Formula; Space group; System; Functional; Surface energy σ [J m⁻²]
MgCdHgS3; Imm2; (010) surface, 8.2 Å film; HSE06; 0.39